First-principles data

AlN (wurtzite), Sr content 8.33% and Sn content 8.33% of cation sites, zero stress, one Al40Sr4Sn4N48 SQS supercell, coherent switching path through the planar layered-hexagonal structure by r2SCAN+rVV10 -> volume per cation site at the transition state 21.80 Å^3, c/a ratio at the transition state 1.287, computed band-gap energy (at the transition state) 2.15 eV
a-Ga-Zn-O (cation ratio Ga:Zn = 2:1), 13 O atoms (those within 4 Å of the defect) at an O vacancy (charge +2; the missing O was bonded to 2 Ga and 1 Zn; nearest metals Ga at 1.9 Å, Ga at 2.2 Å, Zn at 2.5 Å, Ga at 3.4 Å and Ga at 3.5 Å) by r²SCAN (remark: not checked against measurements; a learned potential made the glass; without the cell's charged background, about 0.2 eV higher per unit of positive charge) -> average initial-state O 1s core-level binding energy shift relative to the same atoms in the defect-free structure 0.19 eV
hafnium zirconate in Pc, La-vacancy pair (La(Hf)–v(O)), polar orthorhombic phase, Hf and Zr in alternate (001) planes, charge +2, spin 1/2, on the O site with 2 Hf and 1 Zr at a mean 2.11 Å, about C1 symmetry, nucleus: Zr with 7 O at 2.03 to 2.28 Å, 2.28 Å from the atom with the most spin by r2SCAN on HSE06 geometries (remark: the defect's images may have set the spin's place; the isotropic part is numerically unsure by about 3 MHz; the isotropic part lacks core polarization; in a test radical the isotropic part was over 25% off the all-electron value) -> ⁹¹Zr isotropic hyperfine coupling constant 4.62 MHz
the first transition state in the aqueous oxidation of the Ge-Ge bond of Ge(OGeH3)2(GeH3)-GeH3 (a cluster model of germanium under its native oxide) by HO2⁻, 3 further explicit waters, etchant at 1 mol/L, multistep oxidation; at this point: Ge-O forms by ωB97M-V/SMD//B3LYP-D4 (remark: the vibrations don't confirm a saddle) -> WBI of the Ge–Ge bond to the leaving group 0.92, central Ge atomic charge (IAO) 0.90 e, IAO-derived partial atomic charge on the Ge being displaced 0.24 e, Ge-O Wiberg bond order (forming bond) 0.09
a single W adatom at an A step (with a square microfacet) of Ag(111) by r2SCAN+rVV10 (remark: this method missed its lab check on metal adatoms; one such structure, met by chance) -> adsorption energy of the atom from vacuum, after it has incorporated into or reconstructed the surface -3.819 eV
a-Ta2O5 functionalized with OH at 4.7 groups/nm², surface O atom (bonded to H and Ta, and to Ti of the adsorbate; donating an H bond to O; 1.2 Å below the adsorbate-free surface's top heavy atom) beside the adsorbed product of the step O-H* + TiCl4 → O-TiCl3* + HCl, adsorbed at an areal density of 0.79/nm² by HSE06 ΔSCF on r2SCAN+rVV10 geometries (remark: its lab check passed, but had no case like this; one small patch, and a learned potential made the glass; the surface is metastable, as it has a lower form; the product may have lower forms) -> BE(O 1s) relative to E_vac of the surface prior to adsorption (single-line experimental calibration) 536.19 eV, ΔBE(O 1s) vs. the substrate peak 0.88 eV
Al3Ni2 in P-3m1, freestanding 0.59-nm-diameter nanowire oriented along the [0001] direction, wire stoichiometry Al6Ni4, 10 atoms in the 1D unit cell by r²SCAN -> N(EF) (with broadening, EF within the gap) 0.333 states/(eV atom)
gaseous GaOI, name: iodooxogallium by G0W0@ωB97X-D3(BJ)//ωB97X-D3(BJ) -> binding energy of occupied level 1 counted down from the HOMO, degenerate levels counted once 10.1 eV
Ru(CO)5 + O → Ru(CO)4 + CO2 reaction with all species adsorbed on Ru(0001) by harmonic transition-state theory on r2SCAN+rVV10//rev-vdW-DF2 (remark: the same calculation in rev-vdW-DF2 missed its lab check on barriers; a ligand is bound by another atom than usual; the barrier may be far too high, as the path may not begin at the reactant's lowest pose; the path's real top is probably higher; only an estimate, as no saddle converged) -> log10(kf/s⁻¹) at 200 °C, per site at unit coverages -6.1, log10(kf/s⁻¹) at 300 °C, per site at unit coverages -2.9, log10(kf/s⁻¹) at 400 °C, per site at unit coverages -0.7, log10 kb (s⁻¹ per site, unit coverages) at 300 °C 8.5
ZnSe (F-43m) with 6.25% of the Se atoms replaced by P (1.4×10²¹ cm⁻³), regularly spaced neutral dopants, constrained to the pristine r2SCAN cell by r²SCAN (remark: not checked against measurements) -> average linear lattice strain if the cell were allowed to relax -0.293 %, linear lattice dilation per unit dopant density -2.13 Å^3, computed shift in band-gap energy when only the dopants' lattice strain is included 0.038 eV
solid Mg(thf)(C5H5)2, molecular crystal, space group C2/c, 2 formula units per primitive cell by rev-vdW-DF2 (remark: this method missed its lab check on differences between like compounds; melting and decomposition are ignored; this method overstates metal-organics' vapor pressures, on average over tenfold; a very soft mode may overstate the entropy and pressure; this functional's sublimation energies depend on the pseudopotentials) -> decimal logarithm of the saturated vapour pressure in Pa at 25 °C -3.9, decimal logarithm of the saturated vapour pressure in Pa at 75 °C -0.7, decimal logarithm of the saturated vapour pressure in Pa at 125 °C 1.7, decimal logarithm of the saturated vapour pressure in Pa at 175 °C 3.5, T_subl at p_sat = 1 Torr 409 K
Si2H6* → SiH3SiH2* + H* on CoSi2(111), Si-terminated, 3.6 CO nm⁻² precoverage, 1.12 nm² surface supercell by harmonic transition-state theory on rev-vdW-DF2 (remark: this method missed its lab check on clean surfaces' barriers; an adsorbed state may be short-lived) -> log10 kb (s⁻¹ per site, unit coverages) at 300 °C 3.5
amorphous In-Ga-Zn oxide (In:Ga:Zn = 1:4:1), Ga atom (bonded to 4 O; 3.20 Å from the defect) at an O vacancy holding one H (charge +1; as H on metal; the missing O was bonded to 1 In and 2 Ga; nearest metals Ga at 1.8 Å, Ga at 1.9 Å, In at 2.4 Å, Ga at 3.2 Å and Ga at 3.5 Å) by r²SCAN (remark: such values missed their lab check; a learned potential made the glass) -> C_Q (e²qQ/h) of ⁷¹Ga -13.8 MHz, quadrupolar asymmetry parameter ηQ 0.41
Al-W co-doped m-HfO2 (P21/c), 12.5 cat% Al and 6.25 cat% W, zero stress, one Hf26Al4W2O64 special quasirandom structure (SQS) by HSE06 (remark: not checked against measurements) -> computed band-gap energy (counting any defect levels) 4.10 eV
low-cristobalite SiO2(101) carrying 4.9 single (Q³) SiOH groups per 100 Å², reaction O-Zr(NMe2)(OH)2* + H2O → O-Zr(OH)3* + HNMe2 (co-reactant's ligand exchange; following O-H* + Zr(NMe2)4 → O-Zr(NMe2)3* + HNMe2 and then O-Zr(NMe2)3* + H2O → O-Zr(NMe2)2(OH)* + HNMe2 and then O-Zr(NMe2)2(OH)* + H2O → O-Zr(NMe2)(OH)2* + HNMe2; the grafted Zr is bonded to one O and one OH of the surface), 1.63 nm² surface cell by r2SCAN+rVV10 -> new Zr-O bond length in the product 1.92 Å
ferroelectric orthorhombic hafnium(IV) oxide, F-Y pair (F(O)–Y(Hf)), charge +1, spin 1/2, on the O site with 3 Hf at a mean 2.10 Å, about C1 symmetry, nucleus: O with 3 Hf at 2.09 to 2.17 Å, 2.7 Å from the atom with the most spin by HSE06 (remark: the electron may be partly the host's own) -> spin-up minus spin-down p occupation in the atom's PAW sphere 0.038 electrons